ScFe5 (P6/mmm) was studied in DFT (PBE), where its density of states within about 0.2 eV of the Fermi energy equals 0.910 states/eV per atom, its degree of spin polarisation around EF equals 12.77 % and its maximum spin magnetic moment on a single atom equals 1.998 Bohr magnetons.
Ti5Al2C3 MAX phase (-1% uniaxial strain along [1-100]) was studied in DFT (PBE), where its density of states within about 0.2 eV of the Fermi energy equals 0.307 states/eV per atom.
Ti2Nb3N5 (P-6m2) (+1.6% biaxial strain in the (0001) plane) was studied in DFT (PBE), where its density of states within about 0.2 eV of the Fermi energy equals 0.499 states/eV per atom, its strain energy equals 11.16 meV per atom and its ⟨σ∥⟩ (tension positive) equals 10.21 GPa.
Within DFT-LDA, LiLaVAs2 (Pmmm) is found to have a density of states within about 0.2 eV of the Fermi energy of 0.661 states/eV per atom, a degree of spin polarisation around EF of 15.02 % and a maximum spin magnetic moment on a single atom of 1.424 Bohr magnetons.
Within DFT (PBEsol), AgCuAl2 (Cm) (-0.8% uniaxial strain along [001]) is found to have a density of states within about 0.2 eV of the Fermi energy of 0.324 states/eV per atom and a mean Fermi velocity ⟨vF⟩ of 9.901 10⁵ m/s.
Within DFT (PBEsol), Cu2GeTe3 (Imm2) is found to have a density of states within about 0.2 eV of the Fermi energy of 0.178 states/eV per atom.
PbC3 (P-4m2) was studied in BLYP, where its density of states within about 0.2 eV of the Fermi energy equals 0.390 states/eV per atom and its mean Fermi velocity ⟨vF⟩ equals 6.233 10⁵ m/s.
Within revPBE, SnCoH3 (Cmcm) is found to have a density of states within about 0.2 eV of the Fermi energy of 0.486 states/eV per atom.
Within DFT-LDA, NbPtS4 (P2/m) is found to have a density of states within about 0.2 eV of the Fermi energy of 0.589 states/eV per atom.
PdNi3GeSi3 (Pm) (at 12 GPa) was studied in DFT (PBE), where its density of states within about 0.2 eV of the Fermi energy equals 0.308 states/eV per atom.
Within DFT (PBEsol), BiSbSe3 (Immm) is found to have a density of states within about 0.2 eV of the Fermi energy of 0.585 states/eV per atom.
Within DFT (PBE), AuAgSn2In2 (P-6m2) (remark: doubtful) is found to have a density of states within about 0.2 eV of the Fermi energy of 0.370 states/eV per atom.